Computed values

PET-OMat-S+D3(BJ) (machine-learned potential) predicts that Ag2ScAlO4 (space group P-6m2, #187) (2/2 superlattice) has a Hill shear modulus of 36.71 GPa, an E_VRH of 101.2 GPa and a Poisson's ratio (Hill) of 0.378.